enargite-type Cu3SbS4, Zn substituting for Cu (Zn_Cu) (site 1 of 2), sublattice concentration 1/12 | DFT (r2SCAN) | substitution energy -0.5 eV
trigonal Mg2HgZnS4 (space group P3m1), (11-20) surface plane, 8.0 Å thin film | DFT (r2SCAN) | IP 6.3 eV
trigonal ZrTi3C2S2 (space group P3m1), neutral Ti vacancy (V_Ti) (site 3 of 3), periodic cell with 32 atoms | DFT (r2SCAN) | avg. 1NN radial relaxation around the defect (+ outward, − inward) 0.121 Å | displacement d_max of the most displaced host atom 0.121 Å
triclinic Ta7VC8 (space group P-1), B substituting for C (B_C) (site 4 of 4), sublattice concentration 1/16 | N12 (remark: doubtful: it includes the strain energy of another functional's geometry) | substitution energy -0.3 eV
Sc2IrCrO8 (space group Cmmm), neutral O vacancy (next to 1 Ir and 2 Sc), 24-atom cell, from the pure elements | DFT (PBEsol) (remark: doubtful: the cell isn't fully relaxed) | energy of formation 3.4 eV
tetragonal VCoPtPd (space group I-4m2), neutral Co vacancy (Vac_Co), periodic cell with 32 atoms | PBEsol+DMFT | largest screened d-shell local moment in the paramagnetic phase 0.957 μ_B | largest equal-time local magnetic moment of any d shell 2.013 μ_B
trigonal La2Ir (space group P-3m1), (10-10) surface plane, 14.6 Å thin film | WC | density of electronic states g(E) within roughly 0.2 eV on either side of the Fermi level 1.006 states/eV per atom
Hf2Zr5C7 (space group R-3m), neutral Zr vacancy (site 3 of 3), 42-atom cell, from the pure elements | r²SCAN+SOC (remark: doubtful: it includes the strain energy of another functional's geometry) | energy of formation 9.8 eV
cubic PtBiSb (space group P213), neutral Sb-on-Bi antisite (Sb_Bi), periodic cell with 24 atoms | hybrid DFT (HSE06) | density of electronic states g(E) within roughly 0.4 eV on either side of the Fermi level 0.185 states/eV per atom
NiAs-type PtSn, Zr substituting for Sn (Zr_Sn), sublattice concentration 1/16 | r²SCAN+D3(BJ)-ATM | substitution energy -0.9 eV
tetragonal Th2Ge (space group I4/mcm), (1 0 1) surface plane, 4.6 Å thin film | DFT (r2SCAN) | density of electronic states g(E) within roughly 0.2 eV on either side of the Fermi level 0.908 states/eV per atom
tetragonal BaRhIrSn2 (space group P4/nmm) | r²SCAN+SOC | density of electronic states g(E) within roughly 0.2 eV on either side of the Fermi level 0.670 states/eV per atom
hexagonal Ti2W3N5 (space group P-6m2), neutral N vacancy (V_N) (site 3 of 3), periodic cell with 40 atoms | hybrid DFT (HSE06) | density of electronic states g(E) within roughly 0.4 eV on either side of the Fermi level 0.241 states/eV per atom
orthorhombic gallium(II) oxide (space group Immm), (1 0 0) surface plane, 9.8 Å thin film | hybrid DFT (HSE06) | E_vac − E_CBM 3.3 eV
monoclinic Cd2Zn4S5Se (space group Pm), Ga substituting for Cd (Ga_Cd) (next to 3 S and 1 Se), sublattice concentration 1/4 | DFT (LDA) | calculated widest DOS gap near the Fermi level EF 0.875 eV | calculated gap between the highest occupied and lowest unoccupied levels 0.000 eV
Nb2RuAl3 (space group P63/mmc) | DFT (r2SCAN) | density of electronic states g(E) within roughly 0.4 eV on either side of the Fermi level 0.624 states/eV per atom